Simulation summary

| Crystal | Space group | System | Method | Result |
|---|---|---|---|---|
| Ba₂SbSe₅Sn | Cmc2₁ | (100) surface plane, top layer a half-occupied layer of Ba2SbSe5Sn, then Ba2SbSe5Sn | r²SCAN+rVV10 | shift of the outer Ba atoms toward the vacuum, relative to the slab midplane -0.44 Å; shift of the outer Sb atoms toward the vacuum, relative to the slab midplane -0.60 Å; shift of the outer Sn atoms toward the vacuum, relative to the slab midplane 0.20 Å |
| LaO₃Pt | Pbcm | (100) surface plane, top layer LaO₂, then O | DFT-r2SCAN | shift of the outer O atoms toward the vacuum, relative to the slab midplane -0.09 Å; shift of the outer La atoms toward the vacuum, relative to the slab midplane -0.24 Å |
| Ca₂O₈Pt₃ | R3̄m | (0001) surface plane, top layer Ca, then 3 O | DFT-r2SCAN | shift of the outer Ca atoms toward the vacuum, relative to the slab midplane -0.45 Å |
| cubic strontium chromite | - | (110) surface plane, top layer a half-occupied layer of O, then SrCrO | DFT-r2SCAN | shift of the outer O atoms toward the vacuum, relative to the slab midplane -0.25 Å |